Simulation summary

At the optB88-vdW//rev-vdW-DF2 level, the reaction CH3CH2OH* → CH3CH2O* + H* on Ir(111) precovered with 1.9 (Cp) per nm² (1.61 nm² cell) (remark: not checked against measurements; the layer has a lower arrangement that the search missed) shows a reaction energy (each species adsorbed separately) of 0.05 eV. According to DD-PBE0 on HSE06 geometries, Ca on Al's site next to Hf on Al's site in alpha-Al2O3 (R-3c) (charge +2, spin 1, about C1 symmetry, nucleus: O with 4 Al at 1.88 to 2.16 Å and 1 O at 2.13 Å, 7.15 Å from the atom with the most spin) has an isotropic ¹⁷O hyperfine coupling a of -32.6 MHz, an axial ¹⁷O hyperfine coupling b (A∥ = a + 2b) of -40.7 MHz, a quadrupole coupling eQVzz/h of ¹⁷O of -8.52 MHz and a net spin on the atom (in its Voronoi cell) of 0.491 electrons. According to r2SCAN molecular dynamics, a recoiling S atom in tungsten disulphide (2H polytype, bonded to 3 W, 150-atom cell at 0 K, at r2SCAN+rVV10's lattice, kicked along [0.8 -1 0.2 -0.14], 60° from pointing at a bonded neighbour, on a line that passes 1.4 Å from the S atom 2.8 Å ahead) has a greatest kinetic energy of any other atom (after a recoil of 6.91 eV) of 1.0 eV, a greatest kinetic energy of any other atom (after a recoil of 9.95 eV) of 0.9 eV, a greatest kinetic energy of any other atom (after a recoil of 11.9 eV) of 1.2 eV, a greatest kinetic energy of any other atom (after a recoil of 13.1 eV) of 1.0 eV and a greatest kinetic energy of any other atom (after a recoil of 14.3 eV) of 1.2 eV. At the DD-PBE0 level, H_O in a-InHfO (In:Hf = 5:1) (mean over sites) (remark: a learned potential made the glass; not checked against measurements; leaves out sites that trap nothing, so probably too deep for the whole film; some of its traps are shallow in r2SCAN, and may ionise in a larger cell) shows a transition level below conduction band (+1/-1) of -0.35 eV and a transition level below conduction band (+1/-1, after any downhill hop at each charge) of -0.45 eV. At the rev-vdW-DF2 level, the decomposition of SiH₂N(CH₃)₂* into SiHN(CH₃)₂* and H* over the Mo/Si-terminated (110) facet of MoSi₂ in its tetragonal phase shows a Si-H distance in the transition state (breaking bond) of 2.43 Å, a magnitude of the transition state's imaginary frequency (rigid slab) of 274 cm-1, a net Bader charge on the adsorbate in the transition state of -0.24 e and a zero-point correction to the forward barrier of -0.12 eV. According to RPBE on r2SCAN geometries, an Ag_Nb center in hexagonal niobium disilicide (P6₂22) (remark: not checked against measurements) has a solution energy (against bulk Ag and bulk Nb) of 3.71 eV. According to HSE06-D3(BJ)//r2SCAN+rVV10, the reaction Ga* + 3 F* + 2 HBr(g) → Ga vacancy + GaFBr2(g) + 2 HF(g) at a top Ga atom (originally bonded to 6 F) on GaF3(01-12) at its sixfold site (2.01 nm² cell) (remark: r2SCAN+rVV10 missed its lab check on which materials etch) has an overall reaction energy per atom removed of 2.88 eV. At the r2SCAN+rVV10//rev-vdW-DF2 level, SiCl₂SiCl₃ adsorbed on the Si-terminated HfSi(210) surface (b < c < a) (remark: the same calculation in rev-vdW-DF2 missed its lab check; some starts fell apart, so it may be short-lived) shows a formation energy (against HCl(g), SiH4(g) and H2(g)) of -6.42 eV. According to RPBE//r2SCAN+rVV10, the etch step Br2(g) → Br (on a further Si) + Br (on a further Si), with the surface's Si-Si parted, and Si-H formed (the first reaction of Br2 near the Ge-Si back bond of (*Si)GeBr3) on H-terminated Si(111) (one H per surface Si atom) (1.15 nm² cell) (remark: not checked against measurements) has an adsorption energy before reaction (negative if bound) of 0.12 eV and a reaction energy (from the separated reactants to the product) of 0.83 eV. According to r²SCAN, W at the (221)[11̄0] Σ9 STGB of fcc Rh (substituting for Rh, 2.31 solute atoms per nm²) has a shortest W-Rh distance of 2.62 Å, a Bader charge of the W solute of 1.20 e and an expansion normal to the boundary, relative to the clean one of 0.02 Å. According to ωB97M-V/SMD//B3LYP-D4, the aqueous reaction in which HF breaks the Sn-O bond of the Sn(OH)₃-OSn(OH)₂CH₃ cluster (a model for a tin-oxo metal oxide resist) (3 further explicit waters, etchant at 1 mol/L, a path on which the metal first binds the new group) (remark: this method missed its lab check; includes the metal's uptake of water; the metal may hold too few waters; forms with a further bridge, which can be much lower, were left out) has a Gibbs energy of the reactant complex relative to the separated reactants (25 °C) of -52.0 kJ/mol, a Gibbs energy of the first transition state relative to the separated reactants (Sn-F forms and H transfer, 25 °C) of -19.6 kJ/mol, a Gibbs energy of the intermediate relative to the separated reactants (with the bond whole and a new group other than water on the metal, 25 °C) of -76.4 kJ/mol, a Gibbs energy of the second transition state relative to the separated reactants (Sn-O breaks, 25 °C) of -38.3 kJ/mol and a Gibbs energy of the product complex relative to the separated reactants (25 °C) of -65.0 kJ/mol. According to r2SCAN+rVV10, the reaction O-AlEt2* + H2O → O-AlEt(OH)* + C2H6 (co-reactant's ligand exchange; following O-H* + AlEt3 → O-AlEt2* + C2H6; the grafted Al is bonded to one O and one OH of the surface) on hydroxylated monoclinic HfO2(-111), with 2.3 terminal OH and 2.3 bridging OH per nm² (1.31 nm² cell) has a length of the new Al-O bond in the product of 1.81 Å. According to r2SCAN on HSE06 geometries, a Pt_Si center in 3C-carborundum (F4̄3m) (3C polytype, charge -1, spin 3/2, about Td symmetry, nucleus: C with 4 Si at 1.87 to 1.90 Å, 4.77 Å from the atom with the most spin, mean of 12 alike) has a net spin on the atom (in its Voronoi cell) of 0.026 electrons. According to r2SCAN+rVV10, orthorhombic antipolar ZrO₂ (space group No. 61, Pbca) containing gallium on 6.25% of its cation sites and charge-balancing oxygen vacancies on 1.56% of its O sites (clamped to the polar phase's (001) plane at -2% biaxial strain, in its own lowest orientation, one quasi-random Zr30Ga2O63 cell) has an effective coordination number of Ga of 5.0, a mean bond length of Ga of 1.987 Å, an effective coordination number of Zr of 6.7, a mean bond length of Zr of 2.145 Å, an effective coordination number of O of 3.4 and a mean bond length of O of 2.133 Å. At the r2SCAN with HSE06 band edges level, Re on Al's site in GaAl7N8 (Cm) (an ordered alloy, on the 4b site with 4 N neighbours at a mean 1.89 Å) shows a lowest stable charge of -2 e. According to harmonic transition-state theory on optB88-vdW//rev-vdW-DF2, the reaction Ru(cod)(CO)3* → Ru(cod)(CO)2* + CO* on Ru(0001) precovered with 1.3 cod per nm² (1.59 nm² cell, cod: 1,5-cyclooctadiene) (remark: the same calculation in rev-vdW-DF2 missed its lab check on clean surfaces' barriers; an adsorbed state may be short-lived; no saddle, as the path falls straight to the products; may be too fast, as any rise to the separated fragments isn't counted) has a log10 of the forward rate constant in s⁻¹ (200 °C) of 13.0, a log10 of the forward rate constant in s⁻¹ (300 °C) of 13.1 and a log10 of the forward rate constant in s⁻¹ (400 °C) of 13.1. According to HSE06 on r2SCAN geometries, a Zn atom (bonded to 4 O; 3.91 Å from the defect) (the lower in coupling of 2 such) at an O vacancy holding two H (charge +2; as one H on metal and a hydroxyl; the missing O was bonded to 4 Zn; nearest metals Zn at 1.9 Å, Zn at 2.0 Å, Zn at 2.4 Å, Zn at 2.7 Å and Zn at 3.5 Å) in amorphous Ga-Zn oxide (Ga:Zn = 1:5) (remark: such values missed their lab check; a learned potential made the glass) has a quadrupole coupling C_Q of ⁶⁷Zn of -8.1 MHz. At the r²SCAN level, Mo2C (Pbcn) (ζ-Fe2N-type structure, axes a < c < b, in shear on (100) along [001], other stresses relaxed) shows a stiffness of the softest long-wavelength acoustic wave (at 15.8% shear strain) of 14.8 GPa. According to r2SCAN ΔSCF on HSE06 geometries, an added O atom (bonded to 2 Al at 1.81 to 1.82 Å and 1 Ga at 1.94 Å; 1.0 Å into the Al0.25Ga0.75N from the interface at the N face (000-1) of Al0.25Ga0.75N) at an N dangling bond (backed by two Al and one Ga) with O in place of the N (charge 0; 1.0 Å into the Al0.25Ga0.75N from the interface at the N face (000-1) of Al0.25Ga0.75N) in a stack of Al₀.₂₅Ga₀.₇₅N with SiO₂ films on its polar faces (remark: atoms' shifts narrowly missed their lab check; one small model of the interface; includes this model's interface dipole) has a core-level O 1s binding-energy shift (relative to the mean line inside the amorphous SiO2 without the defect) of -0.12 eV. At the r2SCAN on HSE06 geometries level, the Si_Hf–Ta_Hf complex in ordered Hf₀.₅Zr₀.₅O₂ (Pc) (polar orthorhombic phase, Hf and Zr in alternate (001) planes, charge 0, spin 1/2, about C1 symmetry) (remark: this charge is never the stable one) shows a net spin on all the Hf atoms of 0.02 electrons, a net spin on all the O atoms of 0.23 electrons, a net spin on all the Si atoms of 0.00 electrons, a net spin on all the Ta atoms of 0.62 electrons and a net spin on all the Zr atoms of 0.13 electrons. According to GGA-PBEsol, one Cu adatom on 0.25 ML N/Pt(111) (remark: the same calculation in r2SCAN+rVV10 missed its lab check on metal adatoms; the added element's arrangement is assumed) has an adsorption energy from the free atom (negative if bound) of -3.219 eV. According to ωB97M-V/SMD//B3LYP-D4, the aqueous cleavage of the W-O bond of WO2(OH)-OWO2OH (a cluster model of WO3) by H2PO4⁻ (3 further explicit waters, etchant at 1 mol/L, a path on which the metal first binds the new group) (remark: this method missed its lab check; includes the metal's uptake of water; the metal may hold too few waters; forms with a further bridge, which can be much lower, were left out) has a Gibbs energy of the reactant complex relative to the separated reactants (25 °C) of -54.4 kJ/mol, a Gibbs energy of the first transition state relative to the separated reactants (W-O forms, 25 °C) of -44.7 kJ/mol, a Gibbs energy of the first intermediate relative to the separated reactants (with the bond whole and a new group other than water on the metal, 25 °C) of -70.5 kJ/mol, a Gibbs energy of the second transition state relative to the separated reactants (W-O forms, 25 °C) of -53.4 kJ/mol, a Gibbs energy of the second intermediate relative to the separated reactants (with the bond whole and a new group other than water on the metal, 25 °C) of -72.0 kJ/mol and a Gibbs energy of the third transition state relative to the separated reactants (W-O breaks, 25 °C) of -35.4 kJ/mol. At the PBE0-D3(BJ)/SMD//B3LYP-D4 with 12 explicit outer waters level, the aqueous equilibrium [Zr(OH)2(H2O)6]²⁺ + C6H6O3 ⇌ [Zr(C6H5O3)(OH)(H2O)4]²⁺ + 3 H2O (ligand, in any protonation state: maltolate) (remark: not checked against measurements, and ωB97M-V/SMD's mean absolute error on binding constants is 2.5 log units) shows a log10 of the equilibrium constant at 25 °C of 11.5. According to r2SCAN-D4/SMD//B3LYP-D4, the cleavage of the Si-N bond of Si(OH)₃-N(SiH₃)₂, a silicon nitride model cluster, by H₂O with acetic acid assistance in water (3 further explicit waters, etchant at 1 mol/L, associative path) (remark: this method missed its lab check) has a Gibbs energy of the reactant complex relative to the separated reactants (25 °C) of 6.2 kJ/mol, a Gibbs energy of the first transition state relative to the separated reactants (Si-O forms, 25 °C) of 72.0 kJ/mol, a Gibbs energy of the intermediate relative to the separated reactants (adduct, 25 °C) of 47.7 kJ/mol and a Gibbs energy of the product complex relative to the separated reactants (25 °C) of -18.2 kJ/mol. At the GGA-PBEsol level, the band of the rock of CH3 bonded to Ga and Mo (the higher in wavenumber of 2 such; one mode per cell) at the reacting site after the step GaMe3 → GaMe2* + Me* on bare Mo(110) (1.1 nm² cell) (remark: such values missed their lab check in r2SCAN+rVV10; the product may have lower forms) shows a harmonic wavenumber of 646 cm-1. At the r2SCAN+rVV10 level, Rh/Al(100) (single adatom) (remark: this method missed its lab check on barriers; the adatom is metastable, as it's lower once it enters or rearranges the surface; it may sink or react before it hops; the adatom is partly embedded, or the surface buckles under it) shows a hopping diffusion barrier in the easiest direction of 0.313 eV. At the PBEsol on HSE06 geometries level, the S_N–V_N complex in wurtzite gallium(III) nitride (P6₃mc) (charge +1, spin 1/2, about C1 symmetry, nucleus: Ga with 3 N at 1.93 to 1.95 Å, with the most spin) shows a quadrupole coupling eQVzz/h of ⁶⁹Ga of 38.5 MHz and a net spin on the atom (in its Voronoi cell) of 0.146 electrons. At the HSE06 (relaxed in HSE06) level, Cl on O's site in amorphous InGaZnO4 of low density (4.75 g/cm³) (at an O site originally bonded to Ga at 1.80 Å, Zn at 1.91 Å, Zn at 2.10 Å) (remark: a learned potential made the glass; not checked against measurements; one site in one model) shows a Fermi level, counted upwards from the conduction band minimum, at which the ion takes two electrons and parts into a neutral O vacancy and a distant ion (charge +1) of 0.11 eV. According to HSE06 (relaxed in HSE06), oxygen vacancy (V_O) in amorphous indium gallium zinc oxide with In:Ga:Zn = 2:1:2 (mean over sites) (remark: a learned potential made the glass; not checked against measurements; the RPA puts such levels lower in energy; leaves out sites that trap nothing, so probably too deep for the whole film; some of its traps are shallow in r2SCAN, and may ionise in a larger cell) has a transition level below conduction band (+2/0) of -0.33 eV. At the DFT-LDA level, tetragonal (P42/nmc) ZrO2 (clamped to the polar phase's (101) plane at -1% biaxial strain, in its own lowest orientation) (remark: the same calculation in r2SCAN+rVV10 missed its lab check) shows an energy relative to the polar Pca21 film of 10.1 meV per formula unit. According to HSE06 on r2SCAN geometries, an O atom (bonded to 1 In, 1 Ga and 1 Zn at 1.83 to 2.05 Å) in amorphous indium gallium zinc oxide with an atomic ratio of In:Ga:Zn = 1:4:1 (defect-free, quenched sample 8) (remark: such values missed their lab check; a learned potential made the glass) has a quadrupole coupling C_Q of ¹⁷O of 5.13 MHz. At the TASK level, H interstitial close to the Si(001)/HfSiO₄ interface (0.2 Å into the amorphous HfSiO4 from interface 1, the upper (001) face of Si against HfSiO4, bonded to 1 Si at charge +1, bonded to 1 Si at charge -1) (remark: one site in one model; one charge is only metastable; not converged with the cell's size; its depth differs with its charge; the same calculation in HSE06 missed its lab check) shows a transition level above valence band of Si (+1/-1) of 1.14 eV.